Calculated properties

We ran PBEsol with a finer k-mesh on r2SCAN+rVV10 geometries on a zero-bias MIM junction of FE Hf₀.₅Zr₀.₅O₂(001) (Pca2_1) with Mo(110) on both sides (8 cation planes thick, ordered alloy, bcc Mo strained to fit the film, abrupt single-domain model, polarization counted from cubic fluorite, polarized from bottom to top, with one O vacancy between cation planes 4 and 5 from the bottom, on a site that is fourfold in the bulk, one per 79 Å², neutral cell) (remark: not checked against measurements) and found that its formation energy of a vacancy with respect to O₂ at 0 K, without correction is 6.06 eV.
When a zero-bias MIM junction of FE Hf₀.₅Zr₀.₅O₂(001) (Pca2_1) with Ir(110) on both sides (8 cation planes thick, ordered alloy, fcc Ir strained to fit the film, abrupt single-domain model, polarization counted from cubic fluorite, polarized from bottom to top, with one O vacancy in the outermost layer at the top interface, one per 79 Å², neutral cell) is calculated with PBEsol with a finer k-mesh on r2SCAN+rVV10 geometries (remark: not checked against measurements; includes a change in the film far from the defect), the formation energy of a vacancy with respect to O₂ at 0 K, without correction is 3.43 eV.
We ran r2SCAN+rVV10 on a ferroelectric Pca2_1 Hf₀.₅Zr₀.₅O₂(001) film sandwiched between Ti-terminated TiN(111) electrodes under short-circuit conditions (8 cation planes thick, ordered alloy, rock-salt TiN strained to fit the film, abrupt single-domain model, polarization counted from cubic fluorite, polarized from bottom to top, with one O vacancy between cation planes 6 and 7 from the bottom, on a site that is fourfold in the bulk, one per 79 Å², neutral cell) (remark: not checked against measurements; the film became distorted at an interface) and found that its formation energy of a vacancy with respect to O₂ at 0 K, without correction is 6.17 eV, its defect-induced Bader electron gain of the bottom electrode's own atoms is -0.01 and its electron donation from the defect to the top electrode (TE) atoms by Bader partitioning is -0.03.
When a zero-bias MIM junction of FE HfO₂(111) (Pca2_1) with Ru(0001) on both sides (6 cation planes thick, hcp Ru strained to fit the film, abrupt single-domain model, polarization counted from cubic fluorite, polarized from bottom to top, with one O vacancy in the outermost layer at the bottom interface, one per 45 Å², neutral cell) is calculated with r2SCAN+rVV10 (remark: not checked against measurements), the formation energy of a vacancy with respect to O₂ at 0 K, without correction is 3.88 eV, the defect-induced Bader electron gain of the bottom electrode's own atoms is 0.87 and the electron donation from the defect to the top electrode (TE) atoms by Bader partitioning is 0.01.
We ran r2SCAN+rVV10 on a capacitor at V = 0 (film: wurtzite Al₀.₆₇Sc₀.₃₃N (0001), both electrodes: NiSi₂ (111) with Si termination) (8 cation planes thick, ordered alloy with zigzag chains of the rarer cation, fluorite-type NiSi2 strained to fit the film, abrupt single-domain model, polarized from bottom to top, with one N vacancy in the outermost layer at the bottom interface, one per 83 Å², neutral cell) (remark: not checked against measurements) and found that its formation energy of a vacancy with respect to N₂ at 0 K, without correction is 2.78 eV, its defect-induced Bader electron gain of the bottom electrode's own atoms is 0.83 and its electron donation from the defect to the top electrode (TE) atoms by Bader partitioning is 0.01.